Simulation summary

py-sc-fermi, on r2SCAN's energies with HSE06's band edges gives Na2ZnGeO4 in Pc a log₁₀ ND (dissolved donors, cm⁻³) of 15.3.